DFT results

Within spin-polarised G0W0@HSE06 (with r2SCAN+U's spin-orbit coupling added), CuMn(CO3)2 (P-1) (start: HSE06) is found to have a fundamental gap from one-shot GW on top of HSE06 including spin–orbit effects of 4.34 eV, a conduction band edge spin splitting (HSE06+G0W0 with SOC) of 2.56 eV and a HSE06+G0W0+SOC energy of the lowest empty d level relative to the conduction band minimum of 0.00 eV.
Within spin-polarised G0W0@HSE06 (with r2SCAN+U's spin-orbit coupling added), LiCu3MnTeO6 (C2) (start: HSE06) is found to have a fundamental gap from one-shot GW on top of HSE06 including spin–orbit effects of 2.58 eV, a conduction band edge spin splitting (HSE06+G0W0 with SOC) of 0.00 eV and a HSE06+G0W0+SOC energy of the lowest empty d level relative to the conduction band minimum of 3.28 eV.
MnF3 (P6/m) (start: HSE06) was studied in spin-polarised G0W0@HSE06 (with r2SCAN+U's spin-orbit coupling added), where its fundamental gap from one-shot GW on top of HSE06 including spin–orbit effects equals 3.86 eV, its conduction band edge spin splitting (HSE06+G0W0 with SOC) equals 2.44 eV and its HSE06+G0W0+SOC energy of the lowest empty d level relative to the conduction band minimum equals 0.00 eV.
CdInSnMoO6 (R3) (start: HSE06) was studied in spin-polarised G0W0@HSE06 (with r2SCAN+U's spin-orbit coupling added), where its fundamental gap from one-shot GW on top of HSE06 including spin–orbit effects equals 1.60 eV, its conduction band edge spin splitting (HSE06+G0W0 with SOC) equals 0.00 eV and its HSE06+G0W0+SOC energy of the lowest empty d level relative to the conduction band minimum equals 2.00 eV.
FeVO3 (R32) (start: HSE06) was studied in spin-polarised G0W0@HSE06 (with r2SCAN+U's spin-orbit coupling added), where its fundamental gap from one-shot GW on top of HSE06 including spin–orbit effects equals 1.42 eV, its conduction band edge spin splitting (HSE06+G0W0 with SOC) equals 1.67 eV and its HSE06+G0W0+SOC energy of the lowest empty d level relative to the conduction band minimum equals 0.00 eV.